DFT results

evGW@r2SCAN gives Cs₂PbTe₂ (Ibam) ((001) biaxial strain, ε = -2.4%) a theoretical minimum direct band gap of 2.818 eV.